Simulation summary

the reaction SiCl2F* → SiCl2* + F* on Si-terminated C49-TiSi2(021) (axes a < c < b); rev-vdW-DF2; d(F–Si) at the transition state for the bond being cleaved: 2.09 Å; ν_imag of the transition state (magnitude, slab frozen): 181 cm-1; Bader charge on the adsorbate in the transition state (net): -0.87 e; zero-point vibrational energy correction to the forward reaction barrier: -0.05 eV
SiCl2F(a) → SiCl2(a) + F(a) on the Si-terminated (112) face of the tetragonal polymorph of WSi2; rev-vdW-DF2; d(F–Si) at the transition state for the bond being cleaved: 1.81 Å; ν_imag of the transition state (magnitude, slab frozen): 81 cm-1; Bader charge on the adsorbate in the transition state (net): -0.53 e; zero-point vibrational energy correction to the forward reaction barrier: -0.03 eV
decomposition of surface-bound SiF3 to surface-bound SiF2 and fluorine adatom on W(110); rev-vdW-DF2; d(F–Si) at the transition state for the bond being cleaved: 2.50 Å; ν_imag of the transition state (magnitude, slab frozen): 127 cm-1; Bader charge on the adsorbate in the transition state (net): -0.90 e; zero-point vibrational energy correction to the forward reaction barrier: -0.03 eV
dissociation of adsorbed SiF into adsorbed F and Si on the Si-terminated PtSi(011) surface (lattice parameters b < a < c); rev-vdW-DF2; d(F–Si) at the transition state for the bond being cleaved: 1.80 Å; ν_imag of the transition state (magnitude, slab frozen): 150 cm-1; Bader charge on the adsorbate in the transition state (net): 0.05 e; zero-point vibrational energy correction to the forward reaction barrier: -0.04 eV